transition-state theory on optB88-vdW//r²SCAN+rVV10 run on bare tungsten(110), reaction Mo(CO)6 → Mo(CO)6* (between the inhibitors) at a full inhibitor layer of isopropanol (bound by iPrOH → C3H7O* + ½ H2; 4.0 per nm²), less one molecule per cell,, 1.48 nm² supercell, gas pressure 10 Pa (remark: not checked against measurements; from a constrained structure, not a true saddle; the inhibitors move aside, over an unknown barrier; the top may be a constrained point on the way into the layer; with estimated vibrations) finished: log10 of the rate constant from the adsorbed state in s⁻¹ at 250 °C = 3.8
ωB97M-V//r²SCAN+rVV10 run on a-HfO2 with a surface OH coverage of 6.7 per nm², reaction [C4H10N]* + Hf(NMe2)4 → NMe2* + [C4H10N]Hf(NMe2)3 (Hf(NMe2)4 = tetrakis(dimethylamido)hafnium) at a full inhibitor layer of butylamine (bound by BuNH2 + OH* → C4H10N* + H2O; 4.2 per nm²), less one molecule per cell,, 1.19 nm² surface unit cell (remark: not checked against measurements; in the adsorbed product the ligand only bridges to the surface; one patch of a glass that a learned potential made) finished: E(adsorbed products) − E(separated reactants) = -0.97 eV